DFT results

Calculations on the reaction Al (adatom) + Ga (top layer) → Al (top layer) + Ga (adatom) (incorporation of an adatom) on GaP(110) surface without adsorbates (1.25 nm² cell) with rev-vdW-DF2//r2SCAN+rVV10 (remark: not checked against measurements) yield an E_incorp (negative if energetically favourable) of -0.72 eV.